transition-state theory on rev-vdW-DF2//r2SCAN+rVV10 gives the reaction O-Ni(C5H5)* + NH3 → O-Ni(NH2)* + CpH (co-reactant's ligand exchange; following O-H* + NiCp2 → O-Ni(C5H5)* + CpH; the grafted Ni is bonded to one O of the surface) on hydroxylated α-cristobalite SiO2(101) with 4.9 single silanols per nm² (1.63 nm² cell) (remark: r2SCAN+rVV10 missed its lab check on barriers; the products lie above the transition state) a log10 k (s⁻¹) for barrier crossing from the adsorbed state, 300 °C of -5.0 and a log10 k (s⁻¹) for barrier crossing from the adsorbed state, 400 °C of -2.3.
r2SCAN+rVV10 gives Sn(NMe2)4 adsorbed on hydroxylated wurtzite ZnO(10-10), with 3.0 terminal OH, 3.0 bridging OH and 3.0 H2O per nm² (coverage 0.75 per nm², reacted: SnC8H25N4 (with H from the surface, on O)) (remark: not checked against measurements; other products may be lower) a reactive chemisorption energy, gas-phase reference (negative = exothermic) of -1.64 eV.
r²SCAN predicts that the 11 O atoms (those within 4 Å of the defect) at an O vacancy holding one H (charge +1; as H on metal; the missing O was bonded to 2 In and 2 Ga; nearest metals Ga at 1.8 Å, Ga at 2.6 Å, In at 2.7 Å, Ga at 3.5 Å and Ga at 3.5 Å) in amorphous indium-gallium oxide (2:1 In:Ga) (remark: not checked against measurements; a learned potential made the glass; includes a lasting rearrangement of the glass; without the cell's charged background, about 0.2 eV higher per unit of positive charge) has an average initial-state O 1s BE shift vs. the same atoms in the defect-free cell of -0.07 eV.
RPBE gives Au (No. 225) (in shear on (111) along [1-10], other stresses relaxed) (remark: the same calculation in r2SCAN missed its lab check; so low a stress is rough, and there may be a later peak) a theoretical strength in shear τth (first local maximum of the Cauchy stress) of 0.60 GPa.
r²SCAN predicts that an O atom (bonded to 1 In and 3 Ga; to 1 In and 2 Ga without the defect; 3.89 Å from the defect) at an O vacancy (charge 0; the missing O was bonded to 2 In and 1 Zn; nearest metals Zn at 1.3 Å, In at 2.1 Å, In at 2.2 Å, Ga at 2.9 Å and Ga at 3.0 Å) in amorphous oxide with a metal composition of In:Ga:Zn = 2:1:3 (remark: such values missed their lab check; a learned potential made the glass) has a NQCC C_Q for ¹⁷O of 2.79 MHz and an EFG asymmetry parameter η of 0.42.
PBE0-D3(BJ)/SMD//B3LYP-D4 gives Si–O bond cleavage in Si(OH)2F-OSiH3 (a cluster model of SiO2) by HF in aqueous solution (1 further explicit water, etchant at 1 mol/L, associative path) (remark: this method missed its lab check) a ΔG‡ at 25 °C (maximum rise in G from the reactants or any prior minimum) of 59.1 kJ mol⁻¹ and a log10 of the per-bond transition state theory rate in s⁻¹ at 25 °C in 1 M etchant of 2.4.
HSE06-D3(BJ)//r2SCAN+rVV10 gives the reaction P (adatom) + As (top layer) → P (top layer) + As (adatom) (incorporation of an adatom) on unpassivated clean InAs(110) surface (1.57 nm² cell) (remark: not checked against measurements) an incorporation energy (negative if favorable) of -0.04 eV.
r2SCAN ΔSCF on r2SCAN+rVV10 geometries predicts that a Cl atom (in ClH2Si; bonded to Si) of reacted SiH2Cl2 (split into ClH2Si (on Si) and Cl (on Si)) on bare 2×2 adatom–rest-atom reconstructed (111) face of Si (coverage 0.65 per nm²) (remark: its lab check passed, but had no case like this; the real surface's full reconstruction is left out; other products may be lower) has a Cl 2p3/2 BE (vs. E_vac of the adsorbate-free surface, one-point calibration to experiment) of 204.45 eV.
LAK on r2SCAN geometries predicts that an O atom (bonded to 3 In; 1.92 Å from the defect) at two interstitial H from a split H2 (charge 0; as one H on metal and a hydroxyl; the metals nearest to either H are In at 1.9 Å, In at 2.0 Å, In at 2.5 Å, In at 2.6 Å and In at 2.7 Å) in amorphous oxide with a metal composition of In:Ga:Zn = 10:1:1 (remark: such values missed their lab check; a learned potential made the glass; the sign means little, as η is near 1) has a NQCC C_Q for ¹⁷O of -3.87 MHz.
r2SCAN+rVV10 with HSE06 band edges gives H at an interstitial site in 2H-MoTe2 (remark: such peaks were too low in GaN) an Eem (radiative h⁺ capture, initial charge 0) of 0.68 eV.
TASK on r2SCAN geometries gives rutile GeO2 (P42/mnm) with a 6.25% Mo fraction on the Ge sublattice (2.2×10²¹ cm⁻³) (periodic array of neutral dopants, at the undoped r2SCAN lattice, no spin-orbit coupling) (remark: not checked against measurements) a doping-induced valence band edge shift (aligned at the host cores) of -0.039 eV, a fraction of spectral weight preserved at the valence band edge of 99 %, a Mo character of the VBM of 0.2 %, an energy of the minority-spin valence band edge relative to the majority-spin edge of 0.005 eV, a conduction-band shift ΔEc relative to the undoped crystal, aligned at the host cores of 0.270 eV and a spectral weight retained by the conduction band edge of 90 %.
r²SCAN predicts that a complex of a Mg-on-Hf substitution and a C-on-O substitution in HfO4Zr (No. 7) (polar orthorhombic phase, Hf and Zr in alternate (001) planes, charge -2, on the O site with 2 Hf at 2.04 to 2.14 Å and 1 Zr at 2.17 Å) has a Bader atomic charge at a single Hf site (distance to defect centre: 3.0 Å) of 2.51 e, a Bader atomic charge at a single O site (distance to defect centre: 3.0 Å) of -1.37 e, a Bader atomic charge at a single Zr site (distance to defect centre: 3.1 Å) of 2.59 e, a Bader atomic charge at a single O site (distance to defect centre: 3.2 Å) of -1.30 e, a Bader atomic charge at a single O site (distance to defect centre: 3.5 Å) of -1.32 e and a Bader atomic charge at a single O site (distance to defect centre: 3.6 Å) of -1.34 e.
DD-r2SCAN predicts that a complex of a missing Si atom and a P-on-Si substitution in zinc-blende GeSi (No. 216) (an ordered alloy, net spin 0 μB at charge +1 and 1 μB at charge 0) (remark: the same atoms are lower as another defect; the spin is unsure; a lower electronic state was found; the carrier changes its orbital on the way; such barriers missed their lab check, and real ones can be far lower) has a non-radiative electron-capture barrier by Marcus theory, starting from charge state +1 of 1.48 eV, a classical hole trapping barrier from configuration-coordinate potential energy curves, defect charge 0 before capture of 0.01 eV and a Marcus barrier for hole capture in charge state 0 of 0.00 eV.
HSE gives a complex of a Zr-on-Hf substitution and a F-on-O substitution in monoclinic HfO2 (charge 0, spin 1/2, on the O site with 3 Hf at a mean 2.08 Å, about C1 symmetry, nucleus: Hf with 7 O at 2.04 to 2.25 Å, 5.79 Å from the atom with the most spin) (remark: hardly checked against measurements for such a metal; the isotropic part lacks core polarization) a ¹⁷⁷Hf A-tensor eigenvalue of smallest magnitude of 4.64 MHz, a ¹⁷⁷Hf A-tensor eigenvalue of intermediate magnitude of 4.99 MHz and a ¹⁷⁷Hf principal hyperfine coupling constant (largest in magnitude) of 5.22 MHz.
r²SCAN gives a Ga atom (bonded to 5 O; 3.14 Å from the defect) at interstitial H (charge +1; as a hydroxyl; nearest metals Ga at 2.4 Å, Ga at 2.6 Å, Ga at 2.7 Å, In at 2.8 Å and In at 2.9 Å) in amorphous indium-gallium oxide (1:5 In:Ga) (remark: such values missed their lab check; a learned potential made the glass) a C_Q(⁷¹Ga) of -9.8 MHz and an EFG asymmetry parameter η of 0.66.
r²SCAN gives an In atom (bonded to 6 O; 2.35 Å from the defect) at interstitial H (charge +1; as a hydroxyl; nearest metals In at 2.4 Å, In at 2.6 Å, In at 2.7 Å, Ga at 2.8 Å and Ga at 2.8 Å) in amorphous oxide with a metal composition of In:Ga:Zn = 4:1:1 (remark: not checked against measurements; a learned potential made the glass; includes a lasting rearrangement of the glass; without the cell's charged background, about 0.2 eV higher per unit of positive charge; with the core hole its sign may differ) a ΔEB(In 1s, initial state) with respect to the pristine-film In average of 0.33 eV and an initial-state In 1s core-level binding energy shift relative to the same atom in the defect-free structure of 0.31 eV.
r²SCAN predicts that an O atom (bonded to 1 In, 1 Ga and 2 Zn; 3.29 Å from the defect) at an O vacancy with one H 3.7 Å away (charge -1; as H on metal; the missing O was bonded to 1 In, 1 Ga and 2 Zn; the metals nearest to the vacant site are Ga at 1.2 Å, Ga at 1.7 Å, Ga at 2.8 Å, Zn at 3.0 Å and In at 3.3 Å) in a-InGaZnO4 model prepared by cooling at 3 K/ps (remark: such values missed their lab check; a learned potential made the glass; it may ionize in a larger cell; metals trap two of the electrons, and in HSE06 such forms are almost never as stable as charge +1; the sign means little, as η is near 1) has a NQCC C_Q for ¹⁷O of 3.12 MHz and an EFG asymmetry parameter η of 0.99.
HSE gives a missing F atom in fluorite CaF2 (net spin 0 μB at charge +1 and 1 μB at charge 0) (remark: such values missed their lab check) a ΔE_rel at q = +1, initial geometry q = 0 of 1.97 eV, a Huang–Rhys factor in charge state +1, starting from the geometry of charge state 0 of 57, an effective vibrational quantum ħΩ at charge +1 along the generalized coordinate Q between charge states +1 and 0 of 30 meV, an effective vibrational quantum ħΩ at charge 0 along the generalized coordinate Q between charge states +1 and 0 of 32 meV and a PL band width W(0 K) for hole capture by the 0 state of 0.64 eV.
RPBE//rev-vdW-DF2 predicts that BH2Cl adsorbed on Rh(100) (remark: the same calculation in rev-vdW-DF2 missed its lab check on binding energies; some starts fell apart, so it may be short-lived) has a ΔG_ads (harmonic approximation, 200 °C, 10 Pa) of -0.07 eV, a ΔG_ads (harmonic approximation, 300 °C, 10 Pa) of 0.18 eV and a ΔG_ads (harmonic approximation, 400 °C, 10 Pa) of 0.43 eV.
r²SCAN gives Pca2₁ HfO2 with 12.5% Sc on cation sites, compensated by vacancies on 3.12% of O sites ((001) film at +2% biaxial strain, one quasi-random Hf28Sc4O62 cell, uniform polarization reversal with the polar and spacer layers swapping roles) (remark: not checked against measurements) a transition-state energy for polarization switching, relative to the initial polar state of 26.7 meV per formula unit, an end-point energy difference of the switching path (final minus initial) at fixed dopant arrangement of 24.3 meV per formula unit and a spontaneous polarization Ps (half the switched charge along c) of 41.8 μC/cm².
r2SCAN + harmonic transition-state theory predicts that an intact Si-O bond near the HfSiO4/Si interface on the (001) face (0.1 Å into the Si from interface 1, the upper (001) face of Si against HfSiO4, total charge 0, reaction: Si-O + H2 → Si-H + H-O) (remark: one path at one site in one model; only H's modes are counted; no tunnelling; not checked against measurements) has a forward H/D kinetic isotope effect at 125 °C of 1.5, a forward H/D kinetic isotope effect at 400 °C of 1.6, a reverse H/D kinetic isotope effect at 125 °C of 3.0 and a reverse H/D kinetic isotope effect at 400 °C of 2.0.
HSE gives an O vacancy plus N close to the interface between SiO2 and a polar face of Al0.25Ga0.75N (1.0 Å into the amorphous SiO2 from interface 1, the metal face, (0001), of Al0.25Ga0.75N against SiO2) (remark: one site in one model; includes a wider rearrangement of the stack; not checked against measurements) a nitrogen binding energy (positive when bound, relative to the free atom) for a charge-conserving reaction at q = +2 of 2.93 eV, a binding energy with respect to free atomic nitrogen (positive if favorable) for a Fermi level at the Al0.25Ga0.75N valence band edge of 2.93 eV and a nitrogen binding energy referenced to the isolated atom (Fermi energy at the center of the Al0.25Ga0.75N bandgap, positive if favorable) of 4.35 eV.
PBE0-D3(BJ)//ωB97X-D3(BJ) predicts that the gas-phase reaction SiCl(CH3)3 + PH3 → CH3SiCl(CH3)PH2 + CH4 has an enthalpy change from reactants to products at 298 K of -21.4 kJ mol⁻¹.
DD-PBE0 on HSE06 geometries gives interstitial Ir in α-Al2O3 (R-3c) (charge -2, spin 1/2, about C1 symmetry, nucleus: Al with 4 O at 1.76 to 1.90 Å and 1 Ir at 2.25 Å, 2.25 Å from the atom with the most spin) (remark: a lower, rearranged state exists) a ²⁷Al nuclear quadrupole coupling constant (NQCC) of 8.40 MHz and a Voronoi atomic spin population ρ of 0.000 electrons.